Computed values

formula & space group & case & functional & average electron effective mass m$_{e}$* from G0W0 [m0] \\
\hline
Bi$_{2}$TiO$_{5}$ & Cmc2$_{1}$, #36 & start: r²SCAN, carriers: electrons & G0W0 from r2SCAN, with spin-orbit coupling where it matters, averaged at 300 K, over all directions & 0.40 \\
ZnGe2Se & Pmn21 & - & G0W0 from r2SCAN, with spin-orbit coupling where it matters, averaged at 300 K, over all directions & 0.13 \\
TlYTe$_{4}$ & I4/mcm, #140 & start: r²SCAN, carriers: electrons & G0W0 from r2SCAN, with spin-orbit coupling where it matters, averaged at 300 K, over all directions & 0.41 \\
PtS2 & R-3m & - & G0W0 from r2SCAN, with spin-orbit coupling where it matters, averaged at 300 K, over all directions & 0.54 \\